Computed values

Ga2Al3N4P (space group No. 44) was studied in HSE06, where its bulk modulus equals 169 GPa.

HfCoGe2 (hafnium cobalt germanide) (space group No. 129) was studied in PBEsol, where its bulk modulus equals 145 GPa.